Compound	Space group	Functional	Calculated minimum direct band gap [eV]
Na2CdSnBr6	R3	evGW0@r2SCAN	4.316